{"compound": "ordered Sn₀.₅Si₃Ge₂.₅C", "space_group": "No. 1", "system": "Sb(Ge) (site 1 of 5), site fraction 1/10", "method": "r²SCAN", "density of states within about 0.4 eV of the Fermi level [states/eV per atom]": 0.126}
{"compound": "beta-niobium hemicarbide", "system": "Lu(Nb), site fraction 1/18", "method": "r²SCAN+SOC", "density of states within about 0.4 eV of the Fermi level [states/eV per atom]": 0.514}